{"compound": "PdNiSn₄", "space_group": "P4/mmm", "system": "at 6 GPa", "method": "HSEsol", "frequency of the lowest Γ-point optical mode (negative values denote imaginary frequencies) [cm-1]": 85.85}
{"compound": "In₂GaSbAs₂", "space_group": "I4̄m2", "method": "PET-MAD-S 1.6 (machine-learned potential)", "frequency of the lowest Γ-point optical mode (negative values denote imaginary frequencies) [cm-1]": 44.81, "average lattice thermal conductivity at 300 K [W/mK]": 9.722, "κL (⊥ c, 300 K) [W/mK]": 10.96, "c-axis component of the lattice thermal conductivity tensor at 300 K [W/mK]": 7.245, "average lattice thermal conductivity of the isotopically pure crystal at 300 K [W/mK]": 9.772}
{"compound": "AgBiOSe", "space_group": "P4/nmm", "system": "-3% isotropic strain within the (110) plane", "method": "r²SCAN", "frequency of the lowest Γ-point optical mode (negative values denote imaginary frequencies) [cm-1]": 29.54}
{"compound": "MgAg₂SnSe₄", "space_group": "P4̄2m", "system": "uniaxial strain ∥ [001]: +3%", "method": "PET-MAD-S 1.6 (machine-learned potential)", "frequency of the lowest Γ-point optical mode (negative values denote imaginary frequencies) [cm-1]": 37.81}